Computed values

| Formula | Symmetry | System | Theory | Remark | Result |
|---|---|---|---|---|---|
| reaction Ru(PhEt)(chd)* + O* → Ru(chd)* + cyclo[C(CH2CH3)(O)CHCHCHCHCH]* on Ru(0001) | - | PhEt: ethylbenzene, chd: 1,3-cyclohexadiene | RPBE//rev-vdW-DF2 | the path may rise further; only an estimate, as no saddle converged | activation barrier from the separately adsorbed reactants 2.15 eV |
| Cu substituting for Al at the coincidence interface of Al-terminated θ-CuAl2(001) with TiN(001) | - | one antisite atom per 0.72 nm², matched at 1:4 surface cells, rotated by 0°, TiN strained by 0.3% and 0.3% | r²SCAN | not checked against measurements; an idealized interface, with no sites tried inside the TiN | free-surface segregation energy from a substitutional site in bulk CuAl2 (negative if bound) (antisite atom on the TiN fracture surface) 2.57 eV |
| rhombohedral nickel(II) telluride | R$\bar{3}$m, rhombohedral | DFT-r2SCAN optimised crystal structure | r²SCAN | without dispersion, so weakly bound layers or chains may lie too far apart | product ρλ of resistivity and mean free path (constant mean free path, along a) 10.2 ×10⁻¹⁶ Ω m²; product ρλ of resistivity and mean free path (constant mean free path, along c) 15.7 ×10⁻¹⁶ Ω m²; product ρλ of resistivity and mean free path (constant mean free path, from the conductivity's mean over directions) 11.6 ×10⁻¹⁶ Ω m² |
| CH3CH2CH2 adsorbed on Mo(321) | - | - | RPBE//rev-vdW-DF2 | the same calculation in rev-vdW-DF2 missed its lab check | formation energy (against CH4(g) and H2(g)) 1.74 eV |
| α-AlF$_3$ (01$\bar{1}$2) surface with one additional AlF$_3$ unit on it | - | reaction Al(acac)* + 2 F* → AlF2(acac)(g) at the added Al atom (originally bonded to 5 F), lateral cell area of 1.92 nm² | r²SCAN+rVV10 | not checked against measurements; a state may be metastable | desorption energy of the etch product 3.11 eV |
| N_O in amorphous Ga-Zn oxide (Ga:Zn = 1:5) | - | - | HISS | a learned potential made the glass; not checked against measurements, and a related check on crystals missed; a single hole may be bound too weakly | standard deviation over sites of the transition level (+1/0) 0.58 eV; standard deviation over sites of the transition level (0/-1) 0.39 eV; standard deviation over sites of the transition level above valence band (+1/0) 0.60 eV; standard deviation over sites of the transition level above valence band (0/-1) 0.40 eV |
| monoclinic hafnia | P2$_1$/c, monoclinic | S-for-O substitution, charge -1, spin 1/2, on the O site with 3 Hf at a mean 2.08 Å, about C1 symmetry, nucleus: O with 4 Hf at 2.13 to 2.27 Å, 2.14 Å from the atom with the most spin | r²SCAN on HSE06 geometries | in a test radical the isotropic part was over 25% off the all-electron value | isotropic ¹⁷O hyperfine coupling a -4.10 MHz; axial ¹⁷O hyperfine coupling b (A∥ = a + 2b) -5.76 MHz |
| the gas-phase dissociative electron attachment e⁻ + SnMe2(OMe) → SnMe(OMe)⁻ + CH3 | - | - | r²SCAN-D4//ωB97X-D3(BJ) | not checked against measurements | thermochemical threshold energy at 0 K 0.41 eV |
| bare TiN(100) | - | ordered monolayer of the phosphonic acid C4H11O3P (R-PO(OH)2 → RPO3* + H2, R = butyl), 3.2 molecules per nm², 2 per cell | r²SCAN+rVV10 on rev-vdW-DF2 geometries | this kind of calculation missed its lab check; such changes were mostly too negative | change in work function on coating 1.04 eV |
| beta-gallium(III) oxide | - | As-for-O substitution, on O bonded to 3 Ga at 1.87 Å on average, magnetization 0 μB per cell at charge +1 and 1 μB per cell at charge 0, not the lowest-energy form at charge 0 | HSE | one charge is never the lowest (negative U); such energies were too low in their lab check | vertical photoionization energy (electron release from charge 0) 2.28 eV |
| SiHCl$_3$ on an unpassivated Si(100) wafer surface, p(2×2) with buckled dimers | - | coverage 0.85 per nm², reacted: split into SiHCl2 (on Si) and Cl (on Si), 1 Si-Cl bond opened | ωB97M-V//r²SCAN+rVV10 | the same calculation in r2SCAN+rVV10 missed its lab check; other products may be lower | reactive adsorption energy from the gas (negative if exothermic) -2.61 eV |
| amorphous InGaZnO4 of low density (5.53 g/cm³) | - | O atom (bonded to 2 In and 1 Ga; 3.99 Å from the defect) at an O vacancy holding two H (charge 0; as two H on metals; the missing O was bonded to 1 Ga and 2 Zn; nearest metals Zn at 1.7 Å, Ga at 2.2 Å, Zn at 2.6 Å, Zn at 3.3 Å and Ga at 3.7 Å) | r²SCAN | such values missed their lab check; a learned potential made the glass; includes a lasting rearrangement of the glass | quadrupole coupling C_Q of ¹⁷O 5.95 MHz; field-gradient asymmetry η 0.17 |
| hydroxylated (101) face of α-cristobalite SiO$_2$ with 4.9 OH nm⁻² present as single silanols | - | band of the skeletal bend at Hf bonded to three Cl and two O (mixed with the torsion of OH bonded to Si; Hf-O stretch of OH bonded to two Hf; one mode per cell) at the reacting site after the step Hf-O-H* + HfCl4 → Hf-O-HfCl3* + HCl (earlier: HfCl4 binds at O-H and loses Cl as HCl, then H2O replaces the grafted group's Cl with OH, releasing HCl (three times)), lateral cell size 1.6 nm² | rev-vdW-DF2 | such values missed their lab check in r2SCAN+rVV10; the product may have lower forms | harmonic wavenumber 515 cm-1 |
| fragmentation of surface-bound Al(N(CH$_3$)$_2$)(C$_2$H$_5$)$_2$ into Al(C$_2$H$_5$)$_2$ and N(CH$_3$)$_2$ adsorbates on the aluminum-terminated (110) facet of Al$_3$Ta | - | - | rev-vdW-DF2 | this method missed its lab check | activation barrier from the adsorbed reactant 0.81 eV; energy of the transition state relative to the gas-phase reactant -1.29 eV |
| Li and P co-doped wurtzite AlN (12.5% and 12.5% of cation sites, respectively) | - | no applied stress, one SQS realization with cell contents Al$_{36}$Li$_6$P$_6$N$_{48}$ | LDA | the same calculation in r2SCAN+rVV10 missed its lab check | optical permittivity perpendicular to c 4.75; optical permittivity along c 5.01 |
| Co(CO)$_3$ adsorbed on silicon-terminated CoSi$_2$(111) after deposition of 16.1 at./nm² of silicon | - | simulation cell of 1.12 nm² in the surface plane | r²SCAN+rVV10//rev-vdW-DF2 | the same calculation in rev-vdW-DF2 missed its lab check on clean surfaces | formation energy (against Co(s), CH4(g), H2O(g) and H2(g)) 5.90 eV |